Within r²SCAN+rVV10, the band of the twist of SiH2 bonded to two Si (mixed with the wag of SiH2 bonded to two Si; one mode per cell) at the reacting site after the step Si2H6(g) → Si2H5* + H* (at the two atoms of one dimer (bare Si and bare Si)) on pristine Si(001)(2×1) (in-plane cell area of 2.4 nm²) (remark: the product may have lower forms) is found to have a harmonic frequency of 658 cm⁻¹. Within rev-vdW-DF2, the band of the C-H stretch of CH3 bonded to N (the lower in wavenumber of 2 such; 2 modes per cell) at the reacting site after the step O-H* + SiMe2(NMe2)2 → O-SiMe(NMe2)2* + CH4 on amorphous SiO2 with 4.1 OH/nm² (in-plane cell area of 1.5 nm²) (remark: such values missed their lab check in r2SCAN+rVV10; one small patch, and a learned potential made the glass; the product may have lower forms) is found to have an ω_harm (intensity-weighted mean) of 2872 cm⁻¹.